Calculated properties

We ran r²SCAN on tetragonal PdPt₄Cu [P4/mmm] and found that its Curie temperature is 168 K, its magnetic transition temperature from mean-field theory (MFT) is 214 K and its Curie–Weiss temperature is 207 K.
When monoclinic Sr₄Ir₂In₃ [C2/m] is calculated with r²SCAN, the electric field gradient Vzz at Ir is 17.4 ×10²¹ V/m², the electric field gradient asymmetry η at the iridium nucleus is 0.72, the unsigned quadrupole coupling constant (QCC) of Ir is 344 MHz and the highest nuclear quadrupole resonance frequency of iridium is 186 MHz.
When orthorhombic NbV₅Mn₆ [Cmmm] is calculated with r2SCAN + SOC, the MAE density is 0.044 MJ/m³ and the E_MCA is 0.0041 meV per magnetic atom.
When recoil-free γ-ray resonance absorption by iridium-193 in tetragonal U₂IrC₂ [I4/mmm] is calculated with r²SCAN, the iridium quadrupole splitting Δ is -8.49 mm/s, the electric field gradient Vzz at Ir is -55.1 ×10²¹ V/m² and the electric field gradient asymmetry η at the iridium nucleus is 0.00.
We ran r²SCAN on HfMnIr2 [Pmmm] and found that its electric field gradient Vzz at Ir is 11.5 ×10²¹ V/m², its electric field gradient asymmetry η at the iridium nucleus is 0.96, its unsigned quadrupole coupling constant (QCC) of Ir is 227 MHz and its highest nuclear quadrupole resonance frequency of iridium is 130 MHz.
When orthorhombic Mg₈Ir₂Pd [Immm] is calculated with r²SCAN, the electric field gradient Vzz at Ir is -4.92 ×10²¹ V/m², the electric field gradient asymmetry η at the iridium nucleus is 0.60, the unsigned quadrupole coupling constant (QCC) of Ir is 97.1 MHz and the highest nuclear quadrupole resonance frequency of iridium is 51.4 MHz.
When orthorhombic Sr₄PtAu₃ [Pmm2] is calculated with r²SCAN, the electric field gradient Vzz at Pt is 11.8 ×10²¹ V/m² and the electric field gradient asymmetry η at the platinum nucleus is 0.96.
When recoil-free γ-ray resonance absorption by gold-197 in tetragonal Li₃AuO₂ [P4₂/mnm] is calculated with r²SCAN, the gold quadrupole splitting Δ is -5.28 mm/s, the electric field gradient Vzz at Au is -49.8 ×10²¹ V/m² and the electric field gradient asymmetry η at the gold nucleus is 0.07.
We ran r²SCAN on tetragonal NbV₂Ru₃ [P4/mmm] and found that its energy above hull (E_hull) is 12 meV per atom.
We ran r2SCAN with HSE06 band edges on the point defect Nbᵢ in monoclinic YNbO₄ (at the allowed chemical potentials that minimize its formation energy) and found that its defect formation energy at the valence band maximum (q = +5) is -12.24 eV, its defect formation energy at the valence band maximum (q = +4) is -9.63 eV, its defect formation energy at the valence band maximum (q = +3) is -6.98 eV, its defect formation energy at the valence band maximum (q = +2) is -4.01 eV, its defect formation energy at the valence band maximum (q = +1) is -0.48 eV and its defect formation energy at the valence band maximum (q = 0) is 3.29 eV.
When tetragonal Ta₂RhAu [P4/mmm] is calculated with r²SCAN, the unsigned quadrupole coupling constant (QCC) of Au is 320 MHz and the highest nuclear quadrupole resonance frequency of gold is 160 MHz.
We ran r²SCAN on monoclinic La₂IrSn [P2₁/m] and found that its electric field gradient Vzz at Ir is -35.8 ×10²¹ V/m², its electric field gradient asymmetry η at the iridium nucleus is 0.73, its unsigned quadrupole coupling constant (QCC) of Ir is 707 MHz and its highest nuclear quadrupole resonance frequency of iridium is 384 MHz.
When monoclinic Ba₃BiRuIrO₉ [Cc] is calculated with r²SCAN, the electric field gradient asymmetry η at the bismuth nucleus is 0.15 and the electric field gradient asymmetry η at the ruthenium nucleus is 0.73.
When monoclinic La(SeO₄)F [C2/m] is calculated with r²SCAN, the RMS atomic displacement (La, a axis, 298 K) is 0.093 Å, the root-mean-square displacement of lanthanum atoms along b at 298 K is 0.097 Å, the rms vibrational amplitude of lanthanum in the c direction at 298 K is 0.089 Å, the RMS atomic displacement (Se, a axis, 298 K) is 0.093 Å, the root-mean-square displacement of selenium atoms along b at 298 K is 0.106 Å and the rms vibrational amplitude of selenium in the c direction at 298 K is 0.083 Å.
When orthorhombic MgCoAs [Pnma] is calculated with r2SCAN + SOC, the MAE density is 0.11 MJ/m³ and the E_MCA is 0.031 meV per magnetic atom.
We ran r2SCAN+U on monoclinic Li₄NiSbO₆ [C2] and found that its conduction-band density-of-states effective mass is 11 m0, its conduction-band effective DOS at 300 K is 8.8e+20 per cm³, its effective hole mass is 14 m0, its hole DOS mass mdh is 12 m0 and its effective DOS Nv (T = 300 K) is 1e+21 per cm³.
We ran r2SCAN + SOC on tetragonal MoCoGa [I4mm] and found that its MAE density is 0.059 MJ/m³ and its E_MCA is 0.014 meV per magnetic atom.
When monoclinic C₁₆H₁₀O₄ [P2₁/c] is calculated with r2SCAN+rVV10 shifted to the HSE06 gap, the maximum theoretical PV efficiency for a 0.5-micrometer-thick absorber (direct absorption only) is 9.6 %.
We ran r2SCAN + SOC on monoclinic Ba₃Ca₂Si₂N₆ [C2/c] and found that its S (undoped, τ ∝ 1/DOS, 900 K) is -1074 μV K⁻¹.
We ran r²SCAN on tetragonal Ir₄Zn₂SnGe [P4/mmm] and found that its electric field gradient Vzz at Ir is 11.8 ×10²¹ V/m², its electric field gradient asymmetry η at the iridium nucleus is 0.32, its unsigned quadrupole coupling constant (QCC) of Ir is 233 MHz and its highest nuclear quadrupole resonance frequency of iridium is 119 MHz.
We ran r2SCAN with HSE06 band edges on the point defect C_N in rhombohedral Al₆C₃N₂ [R-3m] (at the allowed chemical potentials that minimize its formation energy) (remark: further charges may be stable) and found that its ΔHf (EF = E_VBM + Eg/2) is 0.06 eV.
We ran r²SCAN on rhombohedral TiP₃TeO₁₂ [R3c] and found that its bulk/shear modulus ratio is 2.11.
When tetragonal KPrTe₄ [P4/nbm] is calculated with r2SCAN+rVV10 and r2SCAN, the electron polaron effective mass is 0.55 m0.
When triclinic FeMo₂O₈(O₂) [P-1] is calculated with r2SCAN+rVV10, the per-atom electron population of the occupied Fe(3d) states is 5.7, the Fe 3d-band center vs. VBM (occupied states) is -3.88 eV, the per-atom electron population of the occupied Mo(4d) states is 3.3, the Mo 4d-band center vs. VBM (occupied states) is -4.22 eV, the per-atom electron population of the occupied O(2p) states is 4.5 and the O 2p-band center vs. VBM (occupied states) is -2.95 eV.